First-principles data

Q: What does hybrid DFT (HSE06) give for HfPdAgAl in F-43m?
A: The cell volume per atom is 17.0 Å³/atom.

Task: estimate the DFT-PBEsol result for TiCuAl2 in P4/mmm (on the lattice of TiPtAl2).
Answer: Debye temperature derived from elastic moduli 495.7 K

Q: What does DFT-PBEsol give for ZrRuCoGa in F-43m?
A: The a is 6.109 Å, the crystallographic density D_x is 9.351 g cm⁻³ and the mean nearest-neighbor separation is 2.645 Å.

Task: estimate the PET-OMAD-S (machine-learned potential) result for Al2STe2 in Imm2.
Answer: G_H 17.80 GPa, VRH Young's modulus 43.10 GPa, Hill-averaged Poisson ratio 0.211, polycrystalline longitudinal sound velocity 3.474 km s⁻¹, speed of sound (shear waves, polycrystal) 2.103 km s⁻¹ and Debye temperature derived from elastic moduli 227.5 K